{"compound": "tetragonal CuAlO2", "space_group": "P4mm", "method": "PBE", "ρ [g cm⁻³]": 4.652, "mean nearest-neighbor separation [Å]": 1.944, "unit cell dimension a [Å]": 3.633, "cell parameter along the c axis [Å]": 3.314, "average Al-site bond length (4 nearest neighbors) [Å]": 1.818, "observed": "CuAlO2 (rhombohedral, R-3m): density 5.104 g/cm³ (X-ray)"}
{"compound": "monoclinic Ge2GaSbTe5", "space_group": "Cm", "method": "r²SCAN", "ρ [g cm⁻³]": 5.712, "mean nearest-neighbor separation [Å]": 2.722, "unit cell dimension a [Å]": 13.14, "unit cell dimension b [Å]": 6.038, "cell parameter along the c axis [Å]": 9.642, "conventional unit cell angle β [deg]": 132.2}
{"compound": "Nb2O5", "space_group": "Pbam", "method": "r²SCAN", "ρ [g cm⁻³]": 3.679, "mean nearest-neighbor separation [Å]": 1.848, "unit cell dimension a [Å]": 5.508, "unit cell dimension b [Å]": 12.29, "cell parameter along the c axis [Å]": 3.543, "minimum Nb–neighbor distance d_min [Å]": 1.794, "observed": "Nb2O5 (phase not stated): density 4.47 g/cm³ (given as specific gravity)"}
{"compound": "cubic perovskite BaMoO3", "space_group": "Pm-3m", "method": "PBEsol", "ρ [g cm⁻³]": 7.213, "mean nearest-neighbor separation [Å]": 2.174, "unit cell dimension a [Å]": 4.016, "average Mo-site bond length (6 nearest neighbors) [Å]": 2.008, "observed": "density 7.08 g/cm³ (cubic perovskite, theoretical density), a = 4.04 Å (cubic perovskite)"}
{"compound": "HfWAl", "space_group": "P-6m2", "method": "PBEsol", "ρ [g cm⁻³]": 12.47, "mean nearest-neighbor separation [Å]": 2.713, "unit cell dimension a [Å]": 4.671, "cell parameter along the c axis [Å]": 2.744, "average Hf-site bond length (11 nearest neighbors) [Å]": 2.885}
{"compound": "orthorhombic PdIrSi", "space_group": "Amm2", "method": "PBEsol", "ρ [g cm⁻³]": 12.97, "mean nearest-neighbor separation [Å]": 2.368, "unit cell dimension a [Å]": 3.708, "unit cell dimension b [Å]": 11.16, "cell parameter along the c axis [Å]": 6.061, "mean distance between the Ir site and its first-shell neighbors [Å]": 2.695}
{"compound": "trigonal PbMoSe4", "space_group": "P3m1", "method": "rev-vdW-DF2", "ρ [g cm⁻³]": 7.298, "mean nearest-neighbor separation [Å]": 2.748, "unit cell dimension a [Å]": 3.524, "cell parameter along the c axis [Å]": 13.10, "average Pb-site bond length (6 nearest neighbors) [Å]": 2.908}
{"compound": "GeCdZn4O6", "space_group": "R3", "method": "LDA", "ρ [g cm⁻³]": 6.128, "mean nearest-neighbor separation [Å]": 1.936, "unit cell dimension a [Å]": 5.559, "cell parameter along the c axis [Å]": 16.48, "average Ge-site bond length (4 nearest neighbors) [Å]": 2.127}